Formula & Symmetry & Functional & Result \\
\hline
TaCuSi2 & P4/nmm & DFT-r2SCAN & unscreened Drude plasma energy 2.36 eV; position of the lowest plasmon resonance 20.15 eV; opaque-surface solar absorptance α_sol 48 %; daylight transmission at 10 nm thickness 16 %; hyperbolic bandwidth 0.00 eV; absorptive part ε2 of the interband dielectric function averaged from 800 to 2500 nm 22 \\
MgZrPd & No. 189 & DFT-r2SCAN & unscreened Drude plasma energy 3.12 eV; minimum unscreened ħω_p over polarizations 2.57 eV; position of the lowest plasmon resonance 12.31 eV; plasmonic FOM (−Re ε/Im ε) at 633 nm 0.60; opaque-surface solar absorptance α_sol 38 %; daylight transmission at 10 nm thickness 29 % \\
Ba₂PtCu₃Sb₄ & No. 115 & DFT-r2SCAN & unscreened Drude plasma energy 4.21 eV; minimum unscreened ħω_p over polarizations 2.44 eV; position of the lowest plasmon resonance 12.35 eV; opaque-surface solar absorptance α_sol 45 %; daylight transmission at 10 nm thickness 37 %; hyperbolic bandwidth 0.00 eV \\
Hf4C2BiTe & P-6m2 & DFT-r2SCAN & unscreened Drude plasma energy 4.49 eV; minimum unscreened ħω_p over polarizations 3.00 eV; position of the lowest plasmon resonance 18.87 eV; plasmonic FOM (−Re ε/Im ε) at 633 nm 0.06; opaque-surface solar absorptance α_sol 44 %; daylight transmission at 10 nm thickness 32 % \\
Zr₆MoIr₅ & No. 65 & DFT-r2SCAN & unscreened Drude plasma energy 4.89 eV; minimum unscreened ħω_p over polarizations 4.61 eV; position of the lowest plasmon resonance 11.76 eV; opaque-surface solar absorptance α_sol 41 %; daylight transmission at 10 nm thickness 22 %; hyperbolic bandwidth 0.00 eV \\
Ce₃In & No. 221 & DFT-r2SCAN & unscreened Drude plasma energy 1.93 eV; position of the lowest plasmon resonance 10.33 eV; plasmonic FOM (−Re ε/Im ε) at 633 nm 0.37; opaque-surface solar absorptance α_sol 37 %; daylight transmission at 10 nm thickness 22 %; absorptive part ε2 of the interband dielectric function averaged from 800 to 2500 nm 53 \\
LaScMg2 & P4/mmm & DFT-r2SCAN & unscreened Drude plasma energy 3.16 eV; position of the lowest plasmon resonance 11.02 eV; plasmonic FOM (−Re ε/Im ε) at 633 nm 0.54; opaque-surface solar absorptance α_sol 38 %; daylight transmission at 10 nm thickness 29 %; hyperbolic bandwidth 0.00 eV \\
AmPt & No. 63 & DFT-r2SCAN & unscreened Drude plasma energy 3.33 eV; minimum unscreened ħω_p over polarizations 3.15 eV; position of the lowest plasmon resonance 11.70 eV; opaque-surface solar absorptance α_sol 48 %; daylight transmission at 10 nm thickness 27 %; hyperbolic bandwidth 0.00 eV \\
NdNiIn & No. 189 & DFT-r2SCAN & unscreened Drude plasma energy 3.36 eV; minimum unscreened ħω_p over polarizations 2.82 eV; position of the lowest plasmon resonance 12.82 eV; opaque-surface solar absorptance α_sol 43 %; daylight transmission at 10 nm thickness 21 %; hyperbolic bandwidth 0.00 eV \\
LaHfZn₁₇ & No. 160 & DFT-r2SCAN & unscreened Drude plasma energy 3.93 eV; minimum unscreened ħω_p over polarizations 3.83 eV; position of the lowest plasmon resonance 12.86 eV; plasmonic FOM (−Re ε/Im ε) at 633 nm 0.01; opaque-surface solar absorptance α_sol 36 %; daylight transmission at 10 nm thickness 13 % \\
SrAgGa3 & Cmcm & DFT-r2SCAN & unscreened Drude plasma energy 5.17 eV; minimum unscreened ħω_p over polarizations 4.86 eV; position of the lowest plasmon resonance 12.32 eV; plasmonic FOM (−Re ε/Im ε) at 633 nm 0.53; opaque-surface solar absorptance α_sol 36 %; daylight transmission at 10 nm thickness 29 % \\
Sr₃In₄Sn₂ & No. 12 & DFT-r2SCAN & unscreened Drude plasma energy 1.75 eV; minimum unscreened ħω_p over polarizations 1.44 eV; position of the lowest plasmon resonance 11.18 eV; opaque-surface solar absorptance α_sol 45 %; daylight transmission at 10 nm thickness 15 %; hyperbolic bandwidth 0.00 eV \\
MgPdZn₆ & No. 12 & DFT-r2SCAN & unscreened Drude plasma energy 6.80 eV; minimum unscreened ħω_p over polarizations 5.64 eV; position of the lowest plasmon resonance 12.85 eV; plasmonic FOM (−Re ε/Im ε) at 633 nm 0.48; opaque-surface solar absorptance α_sol 26 %; daylight transmission at 10 nm thickness 15 % \\
La₂Ir₂Ga & No. 71 & DFT-r2SCAN & unscreened Drude plasma energy 3.70 eV; minimum unscreened ħω_p over polarizations 2.70 eV; position of the lowest plasmon resonance 12.44 eV; opaque-surface solar absorptance α_sol 45 %; daylight transmission at 10 nm thickness 30 %; hyperbolic bandwidth 0.00 eV \\
CaMgNi & No. 189 & DFT-r2SCAN & unscreened Drude plasma energy 3.88 eV; minimum unscreened ħω_p over polarizations 3.69 eV; position of the lowest plasmon resonance 10.61 eV; plasmonic FOM (−Re ε/Im ε) at 633 nm 0.60; opaque-surface solar absorptance α_sol 31 %; daylight transmission at 10 nm thickness 27 % \\
Mg₂NbIn₄ & No. 139 & DFT-r2SCAN & unscreened Drude plasma energy 4.75 eV; minimum unscreened ħω_p over polarizations 4.20 eV; position of the lowest plasmon resonance 12.47 eV; opaque-surface solar absorptance α_sol 44 %; daylight transmission at 10 nm thickness 21 %; hyperbolic bandwidth 0.00 eV \\